1. tetragonal As1 Mo1 Si1 (P4/nmm, No. 129): MACE-MPA-0 (machine-learned potential) energy of formation -0.31 eV per atom